DFT results

wurtzite ZnO (space group P63mc), S on O's site next to a vacancy of O, charge +1, spin 1/2, about Cs symmetry, nucleus: S with 4 Zn at 2.24 to 2.30 Å, part of the defect, 2.24 Å from the atom with the most spin / r2SCAN on HSE06 geometries (remark: this charge is never the stable one) / quadrupole coupling eQVzz/h of ³³S -5.66 MHz / net spin on the atom (in its Voronoi cell) 0.048 electrons
baddeleyite-type hafnium(IV) oxide, (S_{O}–v_{O}) defect complex, charge +1, spin 1/2, on the O site with 3 Hf at a mean 2.08 Å and the O site with 3 Hf at a mean 2.08 Å, about C1 symmetry, nucleus: S with 4 Hf at 2.37 to 2.94 Å, part of the defect, 3.82 Å from the atom with the most spin / r2SCAN on HSE06 geometries / quadrupole coupling eQVzz/h of ³³S 8.45 MHz / net spin on the atom (in its Voronoi cell) 0.079 electrons